First-principles data

Task: estimate the DD-PBE0 result for ordered Zn₀.₅Cd₀.₅SiAs₂ in I4̄.
Answer: computed minimum direct energy gap 1.337 eV

Q: What does PET-OMAD-S+D3(BJ) (machine-learned potential) give for Ba1 Na2 Si1 Te4 in I4̄2m?
A: The average volume per atom is 31.8 Å3/atom.